Computed values

Crystal & Case & Method & Remark & Result \\
\hline
amorphous In-Ga oxide (In:Ga = 2:1) & O atom (neighbours Ga at 1.81 Å (which has 4 O), Ga at 1.90 Å (4 O), In at 2.13 Å (6 O); 3.4 Å from the defect) at an O vacancy (charge 0; the missing O was bonded to 1 In and 2 Ga; nearest metals In at 1.5 Å, Ga at 1.9 Å, In at 3.2 Å, Ga at 3.2 Å and Ga at 3.4 Å), 1 eV broadening, energy scale calibrated to ZnO's measured peak & LAK with a full core hole on r2SCAN geometries & not checked against measurements; a learned potential made the glass; includes a lasting rearrangement of the glass & peak cross-section of the O K-edge absorption (1st of 2 peaks) 1.08 Mb; peak cross-section of the O K-edge absorption (2nd of 2 peaks) 0.94 Mb \\
In-Ga-O in the amorphous phase (In:Ga at. ratio 1:5) & O atom (neighbours Ga at 1.83 Å (which has 4 O), Ga at 1.86 Å (4 O), In at 2.07 Å (5 O)), defect-free, quenched sample 6, 1 eV broadening, energy scale calibrated to ZnO's measured peak & r2SCAN with half a core hole & not checked against measurements; a learned potential made the glass & peak cross-section of the O K-edge absorption (1st of 4 peaks) 1.04 Mb; peak cross-section of the O K-edge absorption (2nd of 4 peaks) 1.26 Mb; peak cross-section of the O K-edge absorption (3rd of 4 peaks) 0.92 Mb; peak cross-section of the O K-edge absorption (4th of 4 peaks) 0.49 Mb \\
a-Ga₂O₃ & O atom (neighbours Ga at 1.80 Å (which has 4 O), Ga at 1.84 Å (4 O), Ga at 2.10 Å (5 O); 2.5 Å from the defect) at an O vacancy (charge 0; the missing O was bonded to 4 Ga; nearest metals Ga at 1.2 Å, Ga at 1.7 Å, Ga at 2.2 Å, Ga at 2.5 Å and Ga at 3.5 Å), 1 eV broadening, energy scale calibrated to ZnO's measured peak & r2SCAN with half a core hole & not checked against measurements; a learned potential made the glass & peak cross-section of the O K-edge absorption (1st of 4 peaks) 1.04 Mb; peak cross-section of the O K-edge absorption (2nd of 4 peaks) 0.89 Mb; peak cross-section of the O K-edge absorption (3rd of 4 peaks) 0.63 Mb; peak cross-section of the O K-edge absorption (4th of 4 peaks) 0.50 Mb \\
a-InGaZnO (In:Ga:Zn = 1:3:2) & O atom (of a hydroxyl; neighbours Ga at 2.01 Å (which has 5 O), Zn at 2.14 Å (4 O), In at 2.33 Å (6 O); H at 0.985 Å; 0.98 Å from the defect) at interstitial H (charge +1; as a hydroxyl; nearest metals Ga at 2.5 Å, Zn at 2.7 Å, In at 2.8 Å, Ga at 3.4 Å and Ga at 3.4 Å), 1 eV broadening, energy scale calibrated to ZnO's measured peak & r2SCAN with a full core hole & not checked against measurements; a learned potential made the glass & peak cross-section of the O K-edge absorption (1st of 3 peaks) 1.38 Mb; peak cross-section of the O K-edge absorption (2nd of 3 peaks) 1.44 Mb; peak cross-section of the O K-edge absorption (3rd of 3 peaks) 0.43 Mb \\
amorphous Ga-Zn oxide (Ga:Zn = 5:1) & O atom (neighbours Ga at 1.83 Å (which has 4 O), Ga at 1.84 Å (4 O), Zn at 2.02 Å (5 O)), defect-free, quenched sample 7, 1 eV broadening, energy scale calibrated to ZnO's measured peak & r2SCAN with a full core hole & not checked against measurements; a learned potential made the glass & peak cross-section of the O K-edge absorption (1st of 2 peaks) 1.36 Mb; peak cross-section of the O K-edge absorption (2nd of 2 peaks) 0.43 Mb \\
amorphous InGaZnO₄ generated with a cooling rate of 3 K/ps & O atom (neighbours Ga at 1.81 Å (which has 4 O), Zn at 1.94 Å (5 O), Zn at 1.99 Å (3 O); 2.85 Å from the defect) at an O vacancy (charge 0; the missing O was bonded to 1 In, 1 Ga and 1 Zn; nearest metals In at 1.7 Å, Zn at 2.0 Å, Ga at 2.1 Å, Zn at 2.8 Å and Ga at 3.1 Å), 1 eV broadening, energy scale calibrated to ZnO's measured peak & r2SCAN with a full core hole & not checked against measurements; a learned potential made the glass; it may ionize in a larger cell & peak cross-section of the O K-edge absorption (1st of 3 peaks) 1.14 Mb; peak cross-section of the O K-edge absorption (2nd of 3 peaks) 0.59 Mb; peak cross-section of the O K-edge absorption (3rd of 3 peaks) 0.47 Mb \\
In-Zn-O in the amorphous phase (In:Zn at. ratio 1:3) & O atom (of a hydroxyl; neighbours Zn at 2.06 Å (which has 4 O), Zn at 2.07 Å (4 O), Zn at 2.12 Å (4 O); H at 0.972 Å; 0.97 Å from the defect) at interstitial H (charge +1; as a hydroxyl; nearest metals Zn at 2.3 Å, Zn at 2.4 Å, Zn at 2.5 Å, Zn at 2.8 Å and In at 3.3 Å), 1 eV broadening, energy scale calibrated to ZnO's measured peak & LAK with a full core hole on r2SCAN geometries & not checked against measurements; a learned potential made the glass; includes a lasting rearrangement of the glass & peak cross-section of the O K-edge absorption (1st of 3 peaks) 1.28 Mb; peak cross-section of the O K-edge absorption (2nd of 3 peaks) 1.26 Mb; peak cross-section of the O K-edge absorption (3rd of 3 peaks) 0.41 Mb \\
In-Zn-O in the amorphous phase (In:Zn at. ratio 5:1) & O atom (neighbours In at 2.10 Å (which has 5 O), In at 2.11 Å (5 O), In at 2.14 Å (5 O); 1.68 Å from the defect) at an O vacancy (charge +2; the missing O was bonded to 3 In and 1 Zn; nearest metals In at 2.2 Å, In at 2.3 Å, Zn at 2.7 Å, In at 2.7 Å and In at 3.4 Å), 1 eV broadening, energy scale calibrated to ZnO's measured peak & r2SCAN with a full core hole & not checked against measurements; a learned potential made the glass & peak cross-section of the O K-edge absorption (1st of 3 peaks) 0.95 Mb; peak cross-section of the O K-edge absorption (2nd of 3 peaks) 0.77 Mb; peak cross-section of the O K-edge absorption (3rd of 3 peaks) 0.41 Mb \\
a-InGaZnO (In:Ga:Zn = 2:1:3) & O atom (neighbours Zn at 1.90 Å (which has 4 O), In at 2.08 Å (5 O), In at 2.15 Å (6 O), In at 2.28 Å (6 O)), defect-free, quenched sample 3, 1 eV broadening, energy scale calibrated to ZnO's measured peak & LAK with a full core hole on r2SCAN geometries & not checked against measurements; a learned potential made the glass & peak cross-section of the O K-edge absorption (1st of 5 peaks) 0.94 Mb; peak cross-section of the O K-edge absorption (2nd of 5 peaks) 0.83 Mb; peak cross-section of the O K-edge absorption (3rd of 5 peaks) 0.60 Mb; peak cross-section of the O K-edge absorption (4th of 5 peaks) 0.45 Mb; peak cross-section of the O K-edge absorption (5th of 5 peaks) 0.46 Mb \\
a-InGaZnO (In:Ga:Zn = 4:1:1) & O atom (neighbours In at 2.06 Å (which has 6 O), In at 2.06 Å (5 O), In at 2.20 Å (6 O)), defect-free, quenched sample 5, 1 eV broadening, energy scale calibrated to ZnO's measured peak & LAK with a full core hole on r2SCAN geometries & not checked against measurements; a learned potential made the glass & peak cross-section of the O K-edge absorption (1st of 2 peaks) 1.03 Mb; peak cross-section of the O K-edge absorption (2nd of 2 peaks) 0.87 Mb \\
Ga-Zn-O in the amorphous phase (Ga:Zn at. ratio 2:1) & O atom (neighbours Ga at 1.91 Å (which has 3 O), Zn at 1.94 Å (4 O), Zn at 2.11 Å (4 O), Zn at 2.13 Å (4 O); 2.37 Å from the defect) at an O vacancy (charge 0; the missing O was bonded to 2 Ga and 1 Zn; nearest metals Ga at 1.4 Å, Ga at 1.5 Å, Zn at 2.1 Å, Zn at 3.1 Å and Ga at 3.1 Å), 1 eV broadening, energy scale calibrated to ZnO's measured peak & r2SCAN with half a core hole & not checked against measurements; a learned potential made the glass & peak cross-section of the O K-edge absorption (1st of 2 peaks) 1.38 Mb; peak cross-section of the O K-edge absorption (2nd of 2 peaks) 0.72 Mb \\
In-Ga-O in the amorphous phase (In:Ga at. ratio 1:2) & O atom (neighbours Ga at 1.87 Å (which has 4 O), In at 2.06 Å (7 O), In at 2.18 Å (6 O); 3.84 Å from the defect) at an O vacancy (charge 0; the missing O was bonded to 1 In and 2 Ga; nearest metals Ga at 1.5 Å, In at 1.5 Å, Ga at 2.5 Å, Ga at 3.3 Å and In at 3.4 Å), 1 eV broadening, energy scale calibrated to ZnO's measured peak & LAK with a full core hole on r2SCAN geometries & not checked against measurements; a learned potential made the glass & peak cross-section of the O K-edge absorption (1st of 2 peaks) 1.17 Mb; peak cross-section of the O K-edge absorption (2nd of 2 peaks) 0.86 Mb \\
a-InGaZnO (In:Ga:Zn = 2:1:2) & O atom (of a hydroxyl; neighbours Zn at 1.99 Å (which has 4 O), Ga at 2.05 Å (6 O), Zn at 2.08 Å (5 O); H at 0.969 Å; 0.97 Å from the defect) at interstitial H (charge +1; as a hydroxyl; nearest metals Zn at 2.3 Å, Ga at 2.5 Å, Zn at 2.5 Å, In at 2.7 Å and Ga at 2.9 Å), 1 eV broadening, energy scale calibrated to ZnO's measured peak & LAK with a full core hole on r2SCAN geometries & not checked against measurements; a learned potential made the glass & peak cross-section of the O K-edge absorption (1st of 3 peaks) 1.10 Mb; peak cross-section of the O K-edge absorption (2nd of 3 peaks) 0.80 Mb; peak cross-section of the O K-edge absorption (3rd of 3 peaks) 0.50 Mb \\
a-In₂O₃ & O atom (neighbours In at 2.09 Å (which has 4 O), In at 2.22 Å (6 O), In at 2.24 Å (6 O), In at 2.45 Å (6 O)), defect-free, quenched sample 7, 1 eV broadening, energy scale calibrated to ZnO's measured peak & r2SCAN with half a core hole & not checked against measurements; a learned potential made the glass & peak cross-section of the O K-edge absorption (1st of 2 peaks) 1.32 Mb; peak cross-section of the O K-edge absorption (2nd of 2 peaks) 0.77 Mb \\
a-InGaZnO (In:Ga:Zn = 3:1:1) & O atom (of a hydroxyl; neighbours Zn at 1.98 Å (which has 4 O), In at 2.10 Å (5 O); H at 0.973 Å; 0.97 Å from the defect) at interstitial H (charge +1; as a hydroxyl; nearest metals Zn at 2.4 Å, In at 2.6 Å, In at 2.7 Å, In at 2.8 Å and In at 3.4 Å), 1 eV broadening, energy scale calibrated to ZnO's measured peak & r2SCAN with a full core hole & not checked against measurements; a learned potential made the glass & peak cross-section of the O K-edge absorption (the only peak) 1.52 Mb \\
amorphous In-Ga-Zn oxide (In:Ga:Zn = 1:2:1) & O atom (neighbours Ga at 1.81 Å (which has 4 O), Zn at 2.01 Å (4 O), Zn at 2.06 Å (5 O), In at 2.24 Å (7 O)), defect-free, quenched sample 5, 1 eV broadening, energy scale calibrated to ZnO's measured peak & r2SCAN with half a core hole & not checked against measurements; a learned potential made the glass & peak cross-section of the O K-edge absorption (1st of 4 peaks) 0.63 Mb; peak cross-section of the O K-edge absorption (2nd of 4 peaks) 1.01 Mb; peak cross-section of the O K-edge absorption (3rd of 4 peaks) 1.00 Mb; peak cross-section of the O K-edge absorption (4th of 4 peaks) 1.09 Mb \\